Simulation summary

DFT (r2SCAN) gives Ru₅GaAl₆ (space group Immm, orthorhombic) (remark: metallic, and in good metals electrons carry most of the heat) a Pugh's ductility index (B/G) of 1.83, a speed of sound (longitudinal) of 6.70 km/s, a transverse wave speed c_T of 3.77 km/s, a mean sound velocity v_m of 4.19 km/s, a Debye characteristic temperature of 524 K and a minimum lattice thermal conductivity of 1.4 W/(m K). DFT (r2SCAN) predicts that LiCu₂O₃ (space group Pmmn, orthorhombic) has a heat of formation of -1.1 eV atom⁻¹. r²SCAN+rVV10 gives Hg₂BF₄ (space group Cm, monoclinic) a heat of formation of -2.2 eV atom⁻¹. DFT (r2SCAN) predicts that CuAgZn (space group Imm2, orthorhombic) has an EFG tensor eigenvalue V_zz for Cu of -0.13 ×10²¹ V/m², a η of the EFG at Cu of 0.65, a magnitude of e²qQ/h at the Cu site of 0.698 MHz, a highest nuclear quadrupole resonance frequency of copper of 0.372 MHz, an EFG tensor eigenvalue V_zz for Ag of -1.59 ×10²¹ V/m² and a η of the EFG at Ag of 0.25. DFT (r2SCAN) gives Sr₂Ni₅Cu₅ (space group Pmmm, orthorhombic) a net magnetic moment μ of 0.1 μ_B/atom. DFT (r2SCAN) predicts that Sr3PtIn (space group C2/m) has a volume per atom of 35 A^3/atom. DFT (r2SCAN) gives Nb₂Ga₃ (space group P4/m, tetragonal) a Re(ε) at 633 nm of 1.9 and an ε″(633 nm) of 21. r²SCAN+U gives MnF₄ (space group I4₁md, tetragonal) an energy above the ground-state hull of 0.0 meV atom⁻¹ and a D_calc of 3.81 g/cc.